First-principles data

Within SevenNet-l3i5 (machine-learned potential), a neutral Si-on-Nb antisite in NbSiC2 (P63mc) (32-atom cell, from the pure elements) is found to have a defect formation energy of -0.65 eV.